Computed values

ωB97M-V//ωB97X-D3(BJ) gives the gas-phase fragmentation [Sb(OH)2]⁺ → [Sb(OH)]⁺ + OH (remark: not checked against measurements) an E_diss at 0 K of 3.92 eV.

ωB97M-V//ωB97X-D3(BJ) gives the gas-phase fragmentation of precursor ion [Rh(PF3)]⁻ to product ion [PF3]⁻ by neutral loss of Rh (remark: not checked against measurements; unsure, as CCSD(T) disagrees; a ground state's spin is unsure; an atom's spin-orbit lowering may be too small) an E_diss at 0 K of 3.75 eV.

ωB97M-V//ωB97X-D3(BJ) predicts that the gas-phase fragmentation [C2F5COF]⁺ → [C2F5]⁺ + FCO (parent molecule: pentafluoropropionyl fluoride) (remark: not checked against measurements) has an E_diss at 0 K of 0.86 eV.

ωB97M-V//ωB97X-D3(BJ) predicts that O⁻ formation from gas-phase CrO2(OH)2⁻ by neutral loss of CrO(OH)2 (remark: not checked against measurements; unsure, as CCSD(T) disagrees; the double hybrid and the other functionals disagree) has an E_diss at 0 K of 5.34 eV.

ωB97M-V//ωB97X-D3(BJ) predicts that the gas-phase dissociation BMe(AsH3)⁺ → B(AsH3) + CH3⁺ (remark: not checked against measurements) has an E_diss at 0 K of 7.04 eV.

ωB97M-V//ωB97X-D3(BJ) gives Cl⁻ formation from gas-phase WFCl⁻ by neutral loss of WF (remark: not checked against measurements; includes a large, rough spin-orbit shift; a ground state's spin is unsure) an E_diss at 0 K of 3.02 eV.

ωB97M-V//ωB97X-D3(BJ) predicts that the gas-phase dissociation Mg(tBu)Cl⁻ → Mg(tBu) + Cl⁻ (remark: not checked against measurements) has an E_diss at 0 K of 1.85 eV.

ωB97M-V//ωB97X-D3(BJ) gives OsOF3⁺ → O⁺ + OsF3 in the gas phase (remark: not checked against measurements) an E_diss at 0 K of 8.24 eV.

ωB97M-V//ωB97X-D3(BJ) predicts that the gas-phase dissociation tfac⁺ (rearranged) → CH3C(O)CHCO⁺ + CF3 (parent molecule: the neutral radical of the trifluoroacetylacetonato ligand) (remark: not checked against measurements) has an E_diss at 0 K of 1.87 eV.

ωB97M-V//ωB97X-D3(BJ) gives the gas-phase dissociation InCl(OEt)⁻ → InCl + OEt⁻ (remark: not checked against measurements) an E_diss at 0 K of 2.43 eV.

ωB97M-V//ωB97X-D3(BJ) gives the gas-phase dissociation Si(NEtMe)(OMe)2⁺ → Si(OMe)2⁺ + NEtMe (remark: not checked against measurements) an E_diss at 0 K of 4.89 eV.

ωB97M-V//ωB97X-D3(BJ) predicts that the NO⁺ + Br dissociation pathway of isolated BrNO⁺ (remark: not checked against measurements) has an E_diss at 0 K of 0.52 eV.

ωB97M-V//ωB97X-D3(BJ) predicts that removal of one neutral oxygen atom from gaseous GeOI2⁻ to leave GeI2⁻ (remark: not checked against measurements) has an E_diss at 0 K of 4.27 eV.

ωB97M-V//ωB97X-D3(BJ) predicts that the gas-phase dissociation SbMe2(NCO)⁺ → SbMe2 + NCO⁺ (remark: not checked against measurements) has an E_diss at 0 K of 6.60 eV.

ωB97M-V//ωB97X-D3(BJ) gives the gas-phase dissociation Mo(CO)(CNMe)⁺ → Mo(CNMe) + CO⁺ (CNMe: methyl isocyanide) (remark: not checked against measurements; a ground state's spin is unsure) an E_diss at 0 K of 10.19 eV.

ωB97M-V//ωB97X-D3(BJ) gives the gas-phase dissociation TaMeCl4⁻ → TaMeCl3 + Cl⁻ (remark: not checked against measurements) an E_diss at 0 K of 2.50 eV.